Calculated properties

We ran r²SCAN+rVV10 on Na5InCl8 in Cmmm and found that its CBM effective mass is 1.10 mₑ.
We ran DFT-r2SCAN on CuCoNa2H6 in #164 and found that its CBM effective mass is 0.65 mₑ.
When Mg2InIrO6 in R3 is calculated with DFT-r2SCAN, the CBM effective mass is 4.20 mₑ.
When Sr3TeO6 in R-3 is calculated with DFT-r2SCAN, the CBM effective mass is 0.53 mₑ.
When Sc3YSe6 in #11 is calculated with DFT-r2SCAN, the CBM effective mass is 0.83 mₑ.
We ran DFT-r2SCAN on SrSc2(SeO3)4 in P-1 and found that its CBM effective mass is 3.20 mₑ.
When LiRb3S2 in #72 is calculated with r²SCAN+rVV10, the CBM effective mass is 0.38 mₑ.
When MoSbOF9 in #14 is calculated with r²SCAN+rVV10, the CBM effective mass is 50.00 mₑ.